First-principles data

Al₃RhO₆ (space group R3̄), gap: HSE06, wavelength: 589, thickness: 500 by an independent-particle absorption spectrum (r²SCAN+rVV10, shifted to HSE06's gap) => Abbe number (νd) 33.6
TeOF₂ (space group P4₁), gap: HSE06, wavelength: 589, thickness: 500 by an independent-particle absorption spectrum (r²SCAN+rVV10, shifted to HSE06's gap) => Abbe number (νd) 34.7